Computed values

| formula | symmetry | system | functional | remark | result |
|---|---|---|---|---|---|
| BaAu2SnSe4 | I222 | - | r2SCAN | - | shear modulus 10 GPa; Young's modulus 27 GPa |
| KZr₂Se₄ | Cmcm | - | r2SCAN+rVV10 | - | volume 29.4 Å³ per atom |
| TlSr₂InV₂O₁₀ | P1̄ | v_{O}× center | r2SCAN | - | change of the net moment by a vacancy 0.00 μB |
| Ag14Sb12O37 | P1 | - | HSE06 | - | calculated least direct gap 1.04 eV |
| Mg₅Rh₂Pd | I4/mmm | - | r2SCAN | - | density 5.63 g/cm³; energy above competing phases 77 meV/atom; cohesive energy 3.37 eV/atom; states at Fermi level 0.38 per eV per atom |
| Mg2HfTi2CN4 | R3m | - | LDA | - | volume 10.0 Å³ per atom |
| LuHO | F-43m | - | r2SCAN | - | formation energy -2.47 eV per atom |
| Ta₁₂InGa₃C₈Sb | P3m1 | - | r2SCAN | - | density 12.94 g/cm³; energy above competing phases 58 meV/atom; cohesive energy 7.36 eV/atom; states at Fermi level 0.16 per eV per atom |
| Ba2Pd3Ge | R-3m | - | r2SCAN | - | formation energy -0.59 eV per atom |
| Sr₂Pb₂Ti₃O₁₀ | Fmm2 | - | r2SCAN | - | volume 13.0 Å³ per atom |
| TiNi₅Pt₅ZnAl₈ | I4̄ | - | r2SCAN | - | bulk modulus 189 GPa |
| LaLuSiO₅ | P2₁/c | - | r2SCAN+U ΔSCF | - | Stokes shift of Ce³⁺ 0.60 eV |
| LiB₆C | Cmce | - | HSE06 | - | calculated band gap 3.31 eV |
| BiAs₃O₆ | P2₁ | Ge_{As} center | derived from HSE06, and from the study of a defect (r2SCAN+rVV10, against HSE06's band edges) | - | distance of the dopant's acceptor level from the nearer band edge 1.86 eV |
| Ca14Ac7P6NI28 | P3 | gap: HSE06, wavelength: 589, thickness: 500 | r2SCAN with independent particles and HSE06's gap, where absorption reaches 1 per μm | by direct transitions alone, 0.06 eV above the indirect gap | photon energy at which absorption reaches 1 per μm 2.96 eV |
| Pt3CuAl | Cmcm | (131) surface | r2SCAN | - | work function 4.95 eV |
| YHf₃N₂ | P6₃/mmc | - | LDA | - | density 11.64 g/cm³; energy above competing phases 84 meV/atom; states at Fermi level 0.56 per eV per atom |
| Cs₂AgYBr₄Cl₂ | I4/mmm | - | r2SCAN+rVV10 | - | density 4.27 g/cm³; cohesive energy 3.71 eV/atom |
| Mg₅Zn₂NiO₈ | P4/mmm | - | r2SCAN+U | - | calculated band gap 3.18 eV |
| MgMo₉Zn₇Al₁₈Ge (302) surface | P1 | - | r2SCAN | - | surface energy 1.75 J/m² |
| PaBO4 | I41/amd | - | r2SCAN | - | bulk modulus 219 GPa |
| KRhSb | P4/nmm | - | r2SCAN+rVV10 | - | mean surface energy of the equilibrium shape 0.31 J/m²; share of the equilibrium shape on its main form of face 57 %; flatness of the equilibrium shape 3.08; elongation of the equilibrium shape 1; sphericity of the equilibrium shape 0.74; formation energy of a 5 nm particle -0.376 eV per atom |
| Zr₅C₄ | C2/m | - | r2SCAN | - | net magnetic moment 0.00 μB per atom |
| Ba₂CeOsO₆ | Fm3̄m | - | r2SCAN | - | bulk modulus 152 GPa |